1. Pb<sub>7</sub>S<sub>3</sub>SeTe<sub>3</sub> (Cm), point defect Bi<sub>Pb</sub> (site 4 of 7), 1/21 substitution: PBEsol substitution energy 0.90 eV
2. BiY<sub>2</sub>O<sub>2</sub> (I4/mmm), point defect Ga<sub>Bi</sub>, 1/5 substitution: PET-OMAD-S (machine-learned potential) substitution energy 1.23 eV
3. reidite (ZrSiO<sub>4</sub>) (I4<sub>1</sub>/a), point defect H<sub>O</sub>, 1/16 substitution: optPBE-vdW (remark: doubtful: it includes the strain energy of another functional's geometry) substitution energy 6.10 eV
4. V<sub>2</sub>MgO<sub>4</sub> (I4<sub>1</sub>/amd), point defect Cu<sub>V</sub>, 1/8 substitution: HSE06 substitution energy 5.56 eV
5. Nb<sub>3</sub>S<sub>4</sub> (P-3m1), point defect Mo<sub>Nb</sub> (site 1 of 2), 1/12 substitution: rVV10 substitution energy 1.31 eV
6. Ga<sub>5</sub>IrZr (P4/mmm), point defect Li<sub>Ga</sub> (12-fold site), 1/20 substitution: optB88-vdW (remark: doubtful: it includes the strain energy of another functional's geometry) substitution energy -0.56 eV
7. FrTlCl3 (Fm-3m), Sn substituting for Tl (site 1 of 2), 1 in 8: optB88-vdW (remark: doubtful: it includes the strain energy of another functional's geometry) substitution energy -1.06 eV
8. Al<sub>3</sub>Cu<sub>2</sub>Ag<sub>3</sub> (R3m), point defect Hg<sub>Al</sub> (next to 9 Al and 3 Cu), 1/12 substitution: r2SCAN substitution energy 0.94 eV
9. Co<sub>2</sub>Y<sub>7</sub>Te<sub>2</sub> (Imm2), point defect P<sub>Te</sub> (8-fold site), 1/6 substitution: r2SCAN substitution energy 0.13 eV
10. AlInBP<sub>3</sub> (Pmn2<sub>1</sub>), point defect Si<sub>In</sub>, 1/4 substitution: MACE-MPA-0+D3(BJ) (machine-learned potential) substitution energy -0.36 eV
11. Sn<sub>2</sub>S<sub>3</sub>Se (C2), point defect Te<sub>S</sub> (site 2 of 2), 1/18 substitution: HSE06 (remark: doubtful: it includes the strain energy of another functional's geometry) substitution energy 0.41 eV
12. NiYLa<sub>2</sub> (P4mm), point defect Fe<sub>Ni</sub>, 1/8 substitution: r2SCAN substitution energy 1.59 eV
13. BiLuSr<sub>2</sub>O<sub>6</sub> (R-3), point defect Sn<sub>Bi</sub>, 1/4 substitution: HSE06 (remark: doubtful: it includes the strain energy of another functional's geometry) substitution energy -0.15 eV
14. Pb<sub>2</sub>SeTe (Pmm2), point defect P<sub>Se</sub>, 1/8 substitution: HSE06 (remark: doubtful: it includes the strain energy of another functional's geometry) substitution energy 2.27 eV
15. BeCu2Br4 (I-42m), S substituting for Br, 1 in 20: r2SCAN+rVV10 (remark: doubtful: it includes the strain energy of another functional's geometry) substitution energy 0.83 eV
16. C40 CrSi<sub>2</sub> (P6<sub>2</sub>22), point defect Y<sub>Cr</sub>, 1/9 substitution: MACE-MPA-0 (machine-learned potential) substitution energy 2.69 eV
17. Al<sub>3</sub>ScN<sub>4</sub> (P3m1), point defect Si<sub>Al</sub> (site 4 of 6), 1/18 substitution: HSE06 (remark: doubtful: it includes the strain energy of another functional's geometry) substitution energy 2.08 eV
18. AlB2-type YB<sub>2</sub>, point defect Lu<sub>Y</sub>, 1/8 substitution: r2SCAN+rVV10 (remark: doubtful: it includes the strain energy of another functional's geometry) substitution energy -0.29 eV
19. AgLaBaS<sub>3</sub> (Cmcm), point defect Br<sub>S</sub> (5-fold site), 1/18 substitution: r2SCAN substitution energy 0.81 eV
20. Pb<sub>3</sub>NiY<sub>5</sub> (P6<sub>3</sub>/mcm), point defect Au<sub>Ni</sub>, 1/4 substitution: r2SCAN substitution energy -0.98 eV
21. Nb<sub>3</sub>Ta<sub>3</sub>Hf<sub>2</sub>C<sub>8</sub> (C2/m), point defect Mn<sub>Hf</sub>, 1/4 substitution: HSE06 substitution energy 3.63 eV
22. V2Te (P4/nmm), I substituting for Te, 1 in 8: r2SCAN (remark: doubtful: it includes the strain energy of another functional's geometry) substitution energy 0.78 eV
23. Ge<sub>7</sub>SSe<sub>2</sub>Te<sub>4</sub> (Cm), point defect As<sub>Te</sub> (site 2 of 4), 1/12 substitution: r2SCAN (remark: doubtful) substitution energy 0.56 eV
24. GaCo<sub>3</sub> (Fm-3m), point defect Ir<sub>Co</sub> (next to 8 Co), 1/24 substitution: PBEsol substitution energy 0.45 eV
25. Sn<sub>2</sub>Ge<sub>2</sub>SSe<sub>7</sub> (P1), point defect Cl<sub>Se</sub> (site 6 of 7), 1/14 substitution: rVV10 substitution energy -1.34 eV
26. PtNi2Cu5 (Pbam), Zn substituting for Pt, 1 in 4: PET-OMat-S (machine-learned potential) substitution energy -0.21 eV
27. Zn3SSeTe (Pm), Bi substituting for Te (site 1 of 2), 1 in 4: r2SCAN (remark: doubtful) substitution energy 2.10 eV
28. ScNaP<sub>2</sub>S<sub>6</sub> (Fdd2), point defect Bi<sub>S</sub> (site 2 of 3), 1/24 substitution: r2SCAN+D3(BJ) substitution energy 2.70 eV
29. Hf<sub>6</sub>NO (P-31c), point defect S<sub>N</sub>, 1/4 substitution: PBEsol substitution energy 1.58 eV
30. Al<sub>3</sub>In<sub>3</sub>P<sub>5</sub>As (P1), point defect Cd<sub>In</sub> (site 2 of 3), 1/6 substitution: SCAN (remark: doubtful: it includes the strain energy of another functional's geometry) substitution energy 1.23 eV
31. In<sub>7</sub>N<sub>3</sub>P<sub>3</sub>As (Cm), point defect Si<sub>P</sub> (site 1 of 3), 1/6 substitution: r2SCAN substitution energy 1.79 eV
32. SnGeSi4 (Pm), Ga substituting for Si (site 4 of 8), 1 in 16: AM05 (remark: doubtful: it includes the strain energy of another functional's geometry) substitution energy -0.16 eV